Crystal, Space group, Case, Functional, Mean outward relaxation of the nearest neighbours around the defect [Å], Largest displacement magnitude among host-lattice atoms [Å]
W2S3Se, P3m1, "point defect Se(W)^× (next to 6 S), supercell of 24 atoms", r2SCAN+D3(BJ), 0.076, 0.122